Formula & Space group & Method & Total magnetic moment per atom [μ_B/atom] \\
\hline
Mn$_{2}$Ir & I4/mmm, no. 139 & r2SCAN & 0.0 \\